Simulation summary

rev-vdW-DF2//r2SCAN+rVV10 run on α-cristobalite SiO2(101) with 4.9 F per nm², ligand transfer F* + CF3COOH → CF3COO* + HF, which hands CF3COO to a top Si atom (originally bonded to 3 O and 1 F), 1.63 nm² cell (remark: r2SCAN+rVV10 missed its lab check on barriers) finished: activation barrier (from the adsorbed state) = 1.18 eV, transition-state energy (relative to the separated reactants) = 0.78 eV, reverse barrier (from the adsorbed products) = 0.03 eV, overall barrier (largest rise from any state to a later one, desorption included) = 1.18 eV